First-principles data

Crystal & Symmetry & System & Theory & Remark & Result \\
\hline
orthorhombic HoAgSe$_{2}$ (holmium silver selenide) & P2$_{1}$2$_{1}$2$_{1}$ & - & r2SCAN & - & strongest infrared line 124 cm-1; strongest infrared line's intensity 227 km/mol; total infrared intensity 900 km/mol; highest polar longitudinal frequency 208 cm-1 \\
CaAg2GeS4 & I222 & - & r2SCAN & - & powder d 5.04 pm/V; largest d with pump and harmonic polarised alike 6.89 pm/V; Miller ratio 0.034 pm/V \\
Sn3TeS8 & R-3m & - & HSE06 + SOC & - & undoped Seebeck coefficient (600 K) -257 μV/K; undoped Seebeck coefficient (900 K) -186 μV/K \\
tetragonal Ru2Si3 & P-4c2 & electrons & r²SCAN + SOC & The undoped crystal's own electrons and holes change the coefficient by 10 μV/K or more up to 10¹⁸ per cm³ at 600 K and up to 10¹⁹ at 900 K, and the second set's often at heavier doping and lower temperature too. Those values, of which some even have their sign reversed, hang on the gap, and on giving electrons and holes the same relaxation time. HSE06 gives these bands a gap of 0.87 eV & Seebeck coefficient at 600 K (doping 1e+18 per cm³) -272 μV/K; Seebeck coefficient at 600 K (doping 1e+19 per cm³) -462 μV/K; Seebeck coefficient at 600 K (doping 1e+20 per cm³) -277 μV/K; Seebeck coefficient at 600 K (doping 1e+21 per cm³) -114 μV/K \\